Computed values

In₄Al₂As₃Sb₃ [P3m1, No. 156] by PET-OMat-S (machine-learned potential) → compression modulus 45 GPa
TiSe₂Cl₂ [P1̄, No. 2] by rVV10 → compression modulus 29 GPa
TiRu₇ [Cmm2, No. 35] by GGA-PBEsol → compression modulus 312 GPa
Cu₂ZnBr₄ [P4̄2m, No. 111] by GGA-PBEsol → compression modulus 28 GPa
LaYGa₂Ge₂ [P3̄m1, No. 164] by PET-OMat-S (machine-learned potential) (remark: doubtful: this method may have relaxed the cell to another structure than the given one) → compression modulus 61 GPa
Cd₂Be₂S₃Se [Amm2, No. 38] by PET-OMAD-S (machine-learned potential) → compression modulus 71 GPa
Ta6Zn2GaAl3 [C2] by SevenNet-0 (machine-learned potential) → compression modulus 148 GPa
Au3Ge [Pm-3m] by HSE → compression modulus 119 GPa
NbRhNi₄ [F4̄3m, No. 216] by PET-OMat-S (machine-learned potential) → compression modulus 218 GPa
Ba2AuP [Fm-3m] by GGA-PBEsol → compression modulus 44 GPa
Sr₄SSe₃ [Cmmm, No. 65] by PET-OMat-S (machine-learned potential) → compression modulus 42 GPa
MgLaYAl [F-43m] by PET-OMAD-S (machine-learned potential) → compression modulus 47 GPa
TeAsBr [P3m1, No. 156] by BEEF-vdW → compression modulus 13 GPa
In2SbAsS6 [Pmn21] by r²SCAN → compression modulus 23 GPa
ReAlSn [P4/nmm, No. 129] by PET-OMAD-S (machine-learned potential) → compression modulus 161 GPa
CsRbCd₂P₂ [P4mm, No. 99] by PET-MAD-S 1.6 (machine-learned potential) → compression modulus 24 GPa